First-principles data

According to r²SCAN with HSE06 band edges, a Mo dopant on a Ga site in luzonite-type Ga0.75Al0.25As (ordered alloy) (remark: such peaks were too low in GaN) has an emission peak if radiative (hole capture at charge 0) of 0.85 eV. At the LAK on r²SCAN geometries level, an In atom (with a share of the trapped electrons; neighbours O at 2.18, 2.19, 2.23 and 2.24 Å; nearest metal Ga at 2.69 Å; 3.87 Å from the defect) at an O vacancy holding one H (charge -1; as H on metal; the missing O was bonded to 1 In, 1 Ga and 2 Zn; nearest metals Zn at 1.8 Å, Zn at 1.9 Å, Ga at 2.1 Å, In at 2.4 Å and In at 3.4 Å) in amorphous In-Ga-Zn oxide (In:Ga:Zn = 2:3:1) (remark: such values missed their lab check, which had only other elements; a learned potential made the glass; metals trap two of the electrons, and in HSE06 such forms are almost never as stable as charge +1) shows a quadrupole coupling C_Q of ¹¹⁵In of -171 MHz and a field-gradient asymmetry η of 0.78. At the HSE06 level, a Zn dopant on a Bi site in Aurivillius-phase strontium bismuth tantalate in Cmc21, orthorhombic (remark: this charge state isn't settled) shows a distance from the Zn atom to its nearest neighbour, O (charge +3) of 1.91 Å and a displacement of the Zn atom from the lattice site (charge +3) of 1.43 Å. According to PBEsol on r²SCAN geometries, an added Zn atom in a-MgSiO3 (most stable site in each amorphous cell, cell-averaged) (remark: not checked against measurements; a learned potential made the glass) has a transition level above valence band (+2/0) of 2.63 eV.